PET-OMAD-S (machine-learned potential) predicts that the (110) surface of AlIn$_{4}$Mg$_{5}$ in P4/mmm (t$_{film}$ = 4.5 Å) has a surface energy of 0.64 J/m2.